1. BiSbSeTe2, freestanding sheet: PBE ionization energy 5.20 eV